DFT results

1. rhombohedral TaKTe2 (space group R3m, no. 160), element: Te: r2SCAN+rVV10, harmonic root-mean-square displacement of Te along one axis at 298 K by r2SCAN with dispersion forces 0.086 Å